Simulation summary

The reaction SiH2Cl2(g) → SiH2Cl* + Cl* (dissociative adsorption) at the two atoms of one dimer (bare Ge and bare Ge) on otherwise hydrogen-covered silicon (001)-(2×1) surface (2.36 nm² cell) was studied in r²SCAN+rVV10 (remark: this method missed its lab check on barriers), where its activation energy with respect to the adsorbed reactant equals 0.29 eV, its TS energy vs. separated reactants equals -0.13 eV, its ΔE‡_rev equals 1.56 eV and its energetic span δE, max(E_j − E_i) with state j after state i equals 0.29 eV.
Within HSE06-D3(BJ)//r²SCAN+rVV10, the ligand transfer F* + NbCl5 → Cl* + NbFCl4, which hands Cl to a top Si atom (originally bonded to 3 O and 1 F) on α-cristobalite SiO₂(101) slab with a surface concentration of 4.9 F atoms per nm² (1.63 nm² cell) (remark: r2SCAN+rVV10 missed its lab check on barriers; a higher saddle may lie on the way) is found to have a reaction barrier with respect to the adsorbed reactant of 1.10 eV, an E_TS relative to the separated reactants of 0.58 eV, a barrier for the reverse step, starting from the adsorbed products of 0.82 eV and an overall barrier height with desorption, max(E_j − E_i) for state j after state i of 1.10 eV.
The etch step (*Si)3Si• + CHF3(g) → (*Si)3SiF + CHF2(g) (the dangling bond taking F from CHF3) on Si(111), with one H on each top Si atom (1.15 nm² cell) was studied in r²SCAN+rVV10 (remark: this method missed its lab check on barriers; semilocal DFT tends to lower or remove radicals' barriers), where its reaction barrier measured from the adsorbed initial state equals 1.14 eV, its E_TS (relative to separated reactants) equals 0.99 eV, its ΔE‡_rev (adsorbed products → TS) equals 1.53 eV and its overall barrier height (greatest energy of any state above any preceding one, desorption steps included) equals 1.14 eV.
The reaction OMe* → O* + CH3* (ligand's decomposition on a metal; following MeOH → OMe* + H) on bare Rh(111) (0.99 nm² cell) was studied in rev-vdW-DF2//r²SCAN+rVV10 (remark: its electronic state is in doubt; r2SCAN+rVV10's magnetism here may be an artefact), where its forward reaction barrier, E_a,fwd equals 1.37 eV and its ΔE‡_rev equals 1.33 eV.
Within HSE06-D3(BJ)//r²SCAN+rVV10, the etch step (*N)2(*NH)Si(NH2) + HF(g) → (*N)(*NH)SiF(NH2) + *NH (HF breaking the Si-N back bond (to *N)) on β-phase Si₃N₄(0001) with mixed surface termination, 6.0 NH₂ plus 6.0 NH per nm² (1.50 nm² cell) (remark: r2SCAN+rVV10 missed its lab check on barriers; a higher saddle may lie on the way) is found to have a reaction barrier with respect to the adsorbed reactant of 2.03 eV and an E_TS relative to the separated reactants of 1.31 eV.
The reaction butanal → C4H7O* + H* (by C-H scission) on clean (0001) surface of cobalt (0.84 nm² cell) was studied in optB88-vdW//r²SCAN+rVV10 (remark: r2SCAN+rVV10 missed its lab check on barriers), where its energy barrier with respect to the adsorbed state equals 0.20 eV and its apparent activation energy relative to the separated reactants equals -0.85 eV.
Within optB88-vdW//r²SCAN+rVV10, the reaction C5H13O2Si* + H2O → C5H14O3Si + H* at a full inhibitor layer of trimethoxy(propyl)silane (bound by Si(nPr)(OMe)3 → SiC5H13O2* + CH2O* + ½ H2; 2.0 per nm²) on bare W(110) (1.48 nm² cell) (remark: r2SCAN+rVV10 missed its lab check on layers' densities and losses; a lower path may exist; other bonds change too; the reference surface relaxed to a lower form) is found to have an energy barrier with respect to the adsorbed state of 1.21 eV and an apparent activation energy relative to the separated reactants of 0.89 eV.
Within optB88-vdW//r²SCAN+rVV10, the reaction HfCpCl3 → Hf(C5H5)Cl2* + Cl* (HfCpCl3 = trichloro(cyclopentadienyl)hafnium) on clean (0001) surface of ruthenium (1.01 nm² cell) (remark: r2SCAN+rVV10 missed its lab check on barriers; the adsorbed molecule has a nearly broken bond) is found to have an energy barrier with respect to the adsorbed state of 0.58 eV.
The reaction P (adatom) + Si (top layer) → P (top layer) + Si (adatom) (an adatom's exchange into the top layer) on clean Si(001)-2×1, strained by −3.0% in its plane (2.22 nm² cell) was studied in HSE06-D3(BJ)//r²SCAN+rVV10 (remark: not checked against measurements), where its forward reaction barrier, E_a,fwd equals 1.07 eV and its ΔE‡_rev equals 0.64 eV.
The reaction CF3C2H4SH → C3H4F3S* + H* (by S-H scission) on a-HfO₂ slab with 6.7 surface OH per nm² (1.19 nm² cell) was studied in r²SCAN+rVV10 (remark: this method missed its lab check on barriers; one patch of a glass that a learned potential made), where its energy barrier with respect to the adsorbed state equals 0.14 eV and its apparent activation energy relative to the separated reactants equals -1.04 eV.
Within r²SCAN+rVV10, the reaction Si3H8(g) + H* → SiH3* + Si2H6(g) (exchange with a surface group; the molecule's Si atom gives one of its own H atoms to the leaving group, and takes the surface's) at a surface Ge atom on H-passivated Ge(001)-(2×1) (2.56 nm² cell) (remark: not checked against measurements; a higher saddle may lie on the way) is found to have an activation energy with respect to the adsorbed reactant of 1.89 eV, a TS energy vs. separated reactants of 1.43 eV, a ΔE‡_rev (adsorbed products) of 2.05 eV and an overall kinetic barrier for reaction and desorption (largest cumulative climb between any state and a later one) of 1.89 eV.
The reaction AlCl3(g) → AlCl2* + Cl* (dissociative adsorption; AlCl2 goes to the N atom and Cl to the Ga atom) at two top atoms that surface each other across a trough (bare Ga and bare N) on unpassivated clean GaN(101̄0) surface (1.32 nm² cell) was studied in RPBE//r²SCAN+rVV10 (remark: r2SCAN+rVV10 missed its lab check on barriers), where its activation energy with respect to the adsorbed reactant equals 0.19 eV, its TS energy vs. separated reactants equals -1.82 eV and its reverse reaction barrier measured from an intermediate equals 0.14 eV.